SnSeTe, Fe substituting for Sn in a sheet, 1 in 8; r2SCAN+rVV10; substitution energy 1.08 eV
Ta₄WTiC₆ (P3m1), Nb(Ta) center (site 2 of 4), 1-in-16 replacement; HSE (remark: doubtful: it includes the strain energy of another functional's geometry); substitution energy -0.10 eV
Mo5B3 (Fmmm), Ga substituting for B (10-fold site), 1 in 12; DFT-LDA (remark: doubtful: it includes the strain energy of another functional's geometry); substitution energy 0.64 eV
SnWO₅ (C2), Bi(Sn) center, 1-in-4 replacement; GAM (remark: doubtful: it includes the strain energy of another functional's geometry); substitution energy 2.34 eV
ordered Sn₀.₁₂₅Si₀.₈₇₅ (Pmm2), Al(Si) center (site 4 of 7), 1-in-28 replacement; r²SCAN; substitution energy 0.29 eV
fluorite CaF₂, Pb(Ca) center, 1-in-16 replacement; vdW-DF3-opt1; substitution energy 5.27 eV
Sr₃Pt₇Zn₂ (C2/m), In(Zn) center, 1-in-6 replacement; HSE; substitution energy 0.30 eV
WGe₂ (I4/mmm), Ag(Ge) center, 1-in-18 replacement; r²SCAN; substitution energy 1.54 eV
famatinite Cu₃SbS₄, Cd(Sb) center, 1-in-4 replacement; optB88-vdW (remark: doubtful: it includes the strain energy of another functional's geometry); substitution energy -0.36 eV
IrP₂ (P2₁/c), Ni(Ir) center, 1-in-12 replacement; vdW-DF-cx (remark: doubtful: it includes the strain energy of another functional's geometry); substitution energy 1.60 eV
Mg₃Pb₄S₃Se₄ (Cm), Sb(Se) center (site 4 of 4), 1-in-12 replacement; r²SCAN; substitution energy 2.51 eV
Cu₃Mo₂O₉ (P1̄), H(O) center (site 3 of 9), 1-in-18 replacement; r²SCAN (remark: doubtful); substitution energy 3.26 eV